Simulation summary

Task: estimate the HSE result for a neutral Al-on-In antisite in InAl3P2Sb2 in Cmm2 (32-atom cell).
Answer: calculated widest DOS gap near the Fermi level E_F 1.120 eV and calculated electronic gap between occupied and empty levels 1.120 eV

Experimentally, undoped GaS (P63/mmc) has a band gap of 2.5 eV.
Q: What does LDA give for a tantalum-on-gallium substitution in beta-gallium monosulfide (substituted fraction x = 1/16)?
A: The calculated widest DOS gap near the Fermi level E_F is 0.728 eV and the calculated electronic gap between occupied and empty levels is 0.000 eV.

Task: estimate the GW (G₀W₀@PBE) result for a cadmium-on-zinc substitution (site 2 of 4) in ordered ZnS₀.₈₇₅Se₀.₁₂₅ in P-4m2, no. 115 (Cd doping level: 12.5%).
Answer: calculated widest DOS gap near the Fermi level E_F 2.701 eV and calculated electronic gap between occupied and empty levels 2.701 eV

Experimentally, undoped SiO2 (phase not stated) has a band gap of 9.0 eV (indirect).
Task: estimate the r²SCAN result for a nitrogen-on-oxygen substitution (site 1 of 3) in silicon(IV) oxide in Pnnm, no. 58 (N doping level: 6.25%).
Answer: calculated widest DOS gap near the Fermi level E_F 3.745 eV and calculated electronic gap between occupied and empty levels 1.700 eV

Task: estimate the r²SCAN result for a fluorine-on-oxygen substitution (4-fold site) in mercuric tungstate in C2/c, no. 15 (substituted fraction x = 1/16).
Answer: calculated widest DOS gap near the Fermi level E_F 2.282 eV and calculated electronic gap between occupied and empty levels 0.000 eV

Q: What does r²SCAN give for a zinc-on-aluminum substitution (site 4 of 4) in Ga₄Al₄P₇As in R3m, no. 160 (substituted fraction x = 1/12)?
A: The calculated widest DOS gap near the Fermi level E_F is 1.531 eV and the calculated electronic gap between occupied and empty levels is 0.000 eV.

Task: estimate the HSE result for a silicon-on-gallium substitution (next to 2 As and 2 Sb) in Ga₂Al₂AsSb₃ in Pmm2, no. 25 (substituted fraction x = 1/8).
Answer: calculated widest DOS gap near the Fermi level E_F 0.527 eV and calculated electronic gap between occupied and empty levels 0.000 eV

Q: What does HSE give for Pb₃SnS₄ in P-1, no. 2?
A: The calculated widest DOS gap near the Fermi level E_F is 0.518 eV and the calculated electronic gap between occupied and empty levels is 0.518 eV.